{"compound": "NbRu₂Fe", "space_group": "P4/mmm, #123", "method": "LDA", "density of states within about 0.2 eV of the Fermi energy [states/eV per atom]": 0.928, "mean carrier speed at the Fermi energy [10⁵ m/s]": 2.851, "spin polarization ratio near the Fermi energy [%]": -44.56, "largest local spin magnetic moment μ_spin [μ_B]": 2.888}
{"compound": "Sc₅Al₃ (110)", "space_group": "P4/mmm, #123", "system": "slab thickness = 8.8 Å", "method": "LDA", "density of states within about 0.2 eV of the Fermi energy [states/eV per atom]": 1.307}
{"compound": "HfTi₄C₅", "space_group": "I4/mmm, #139", "method": "OFR2", "density of states within about 0.2 eV of the Fermi energy [states/eV per atom]": 0.143}
{"compound": "Ni4Zn", "space_group": "I4/m", "system": "(110) surface, 3.9 Å film", "method": "PBEsol+SOC", "density of states within about 0.2 eV of the Fermi energy [states/eV per atom]": 1.624, "largest local spin magnetic moment μ_spin [μ_B]": 0.558, "maximum magnitude of the site-projected orbital moment [μ_B]": 0.054}
{"compound": "LaRuNAs", "space_group": "P4/nmm, #129", "method": "BLYP", "density of states within about 0.2 eV of the Fermi energy [states/eV per atom]": 0.388}
{"compound": "HfZr₃N₄", "space_group": "P4/mmm, #123", "method": "PBEsol", "density of states within about 0.2 eV of the Fermi energy [states/eV per atom]": 0.309, "G_Hill [GPa]": 165.2, "E_VRH [GPa]": 412.5, "stiffness matrix element C11 [GPa]": 481.7, "stiffness matrix element C12 [GPa]": 217.1, "stiffness matrix element C13 [GPa]": 116.1}
{"compound": "AgCuZn₂", "space_group": "I4̄m2, #119", "method": "LDA", "density of states within about 0.2 eV of the Fermi energy [states/eV per atom]": 0.226, "mean carrier speed at the Fermi energy [10⁵ m/s]": 12.31}
{"compound": "RuPdGa₂ (110)", "space_group": "Fm3̄m, #225", "system": "slab thickness = 6.4 Å", "method": "HSE06", "remark": "doubtful", "density of states within about 0.2 eV of the Fermi energy [states/eV per atom]": 0.347}